Co substituting for Cu at the coincidence interface of Al-terminated θ-CuAl2(001) with N-terminated WC-type TaN(0001), one solute atom per 1.08 nm², matched at 3:15 surface cells, rotated by 15°, TaN strained by 0.1% and -3.7%
functional: DFT-r2SCAN
remark: not checked against measurements; an idealized interface, with no sites tried inside the TaN
lowest segregation energy, referenced to a substitutional site in bulk CuAl<sub>2</sub> (negative values favour segregation): 0.22 eV